First-principles data

vdW-DF3-opt2 gives SrAgSb in #187 an enthalpy of formation of -0.76 eV/atom.